Simulation summary

a single Mg adatom on Mo(110) by r²SCAN+rVV10 (remark: this method missed its lab check on metal adatoms) -> ΔE_ads from the free atom (negative = exothermic) -2.307 eV
Cu adatom on Cu(100) by DFT (PBEsol) (remark: the same calculation in r2SCAN+rVV10 missed its lab check on metal adatoms) -> ΔE_ads from the free atom (negative = exothermic) -3.362 eV
a single Ir adatom on Ru(0001) under 3% of biaxial tension by RPBE (remark: the same calculation in r2SCAN+rVV10 missed its lab check on metal adatoms) -> ΔE_ads from the free atom (negative = exothermic) -5.749 eV
a single Rh adatom on W(211) by r²SCAN+rVV10 (remark: this method missed its lab check on metal adatoms; the program warned about an electronic state; the slab's magnetism may be an artefact) -> ΔE_ads from the free atom (negative = exothermic) -6.454 eV